First-principles data

We ran r2SCAN meta-GGA on DyMo2SbO9 (C2/c) and found that its minimum Mo–O interatomic distance is 1.73 Å, its minimum Sb–O interatomic distance is 1.99 Å and its minimum Dy–O interatomic distance is 2.30 Å.
When Y3InSe2 (Immm) is calculated with HSE06 hybrid DFT, the theoretical band gap is 0.0 eV.
We ran r2SCAN meta-GGA on Y4InSnC2 (P-6m2) and found that its N(E_F) is 0.30 per eV per atom.
We ran r2SCAN meta-GGA on SrCaSn(PO4)2 (P2_1/m) and found that its Pugh's ratio B/G is 2.51, its longitudinal acoustic velocity is 3.95 km/s, its transverse speed of sound is 2.01 km/s, its Debye-averaged speed of sound is 2.26 km/s, its Debye temperature T_D is 276 K and its κ_min is 0.75 W/m·K.
We ran r2SCAN meta-GGA on Pd3In2As (Cmcm) and found that its color coordinate L* is 80, its CIE 1976 a* coordinate is -1, its CIELAB b* (+ yellow, − blue) is 5 and its colour coordinate C* (CIELAB) is 5.
We ran r2SCAN meta-GGA on Ti2Fe2Rh2InGa (P-4m2) and found that its imaginary part of the dielectric constant due to interband transitions at 0.5 eV is 58, its imaginary part of the dielectric constant due to interband transitions at 0.75 eV is 42, its imaginary part of the dielectric constant due to interband transitions at 1 eV is 36, its imaginary part of the dielectric constant due to interband transitions at 1.25 eV is 30, its imaginary part of the dielectric constant due to interband transitions at 1.5 eV is 23 and its imaginary part of the dielectric constant due to interband transitions at 2 eV is 18.
We ran r2SCAN meta-GGA on Zr3C2 (Fddd) and found that its imaginary part of the dielectric constant due to interband transitions at 3 eV is 10 and its imaginary part of the dielectric constant due to interband transitions at 5 eV is 9.4.
When Ba2GeO4 (Pna2_1) is calculated with r2SCAN meta-GGA, the electron effective mass along c is 0.41 m0, the electron effective mass along [010] is 0.42 m0 and the effective mass of electrons along the crystallographic a axis is 0.49 m0.
We ran r2SCAN+rVV10 shifted to the HSE06 gap on RbSnAs (P6_3mc) and found that its refractive index extrapolated to infinite wavelength is 3.05, its high-frequency dielectric constant is 9.29, its refractive index at a wavelength of 589 nm is 3.67, its birefringence in the long-wavelength limit is 0.326, its 589 nm birefringence is 1.177 and its direct optical absorption onset E_onset at 1 μm⁻¹ is 0.95 eV.
We ran r2SCAN+U+rVV10 on TlVF2 (R-3m) and found that its fluorine 2p occupation number per atom is 5.6 and its DOS-weighted average of E − E_F over occupied F 2p states is -8.27 eV.
When Ti3V2Si3 (P6_3/mcm) is calculated with r2SCAN meta-GGA, the optical dielectric constant (real part, 633 nm) is -1.7 and the dielectric loss factor ε″ at 633 nm wavelength is 24.
We ran r2SCAN meta-GGA on NiPt (Cm) and found that its Bader partial charge averaged over Ni sites is 0.37 e and its Bader partial charge averaged over Pt sites is -0.37 e.